InLu2OSc (P4/mmm), in the Y2ScInO lattice by PBEsol => calculated electronic band gap 0.00 eV
F (R-3m), at p = 6 GPa by r2SCAN+D3(BJ) (remark: doubtful) => calculated electronic band gap 2.84 eV
MgTl2S4 (R-3m) by BEEF-vdW => average electron effective mass 0.13 m_e
Cd2P2Sr (P-3m1), in the CaCd2P2 lattice by r2SCAN => ⟨dNN⟩ 2.692 Å, avg. NN distance at the Sr site (6 neighbors) 3.042 Å
AlMgPt2Sr (I-4m2) by optPBE-vdW => volume 21.1 A^3/atom
ordered In0.2Ga0.8P0.4Sb0.6 (I-4m2) by r2SCAN => bulk modulus 61 GPa
VMoSe3Te (P3m1) by rVV10 => ΔEf -0.50 eV atom⁻¹
La3N3Zn (P4/mmm) by PBEsol => ΔEf -1.14 eV atom⁻¹
GeHfO8Ti2 (Pmmm) by r2SCAN-L => calculated electronic band gap 1.44 eV
ordered Al0.5In0.375Ga0.125 (P4/mmm) by PBEsol => lowest q = 0 optical phonon frequency ν_opt (minus sign if imaginary) 31.63 cm⁻¹
AuTiZr2 (P42/mmc) by r2SCAN => lattice parameter a 5.387 Å, unit-cell edge length c 5.373 Å, ρ 9.101 g/cm³, ⟨dNN⟩ 2.743 Å
Sc3CuAl2 (P4/mmm) by PBEsol => electronic DOS in a window of about ±0.2 eV centered on the Fermi energy 0.664 states/eV per atom, G_VRH 46.70 GPa, E_Hill 118.6 GPa, c11 128.4 GPa, c12 54.32 GPa, c13 75.85 GPa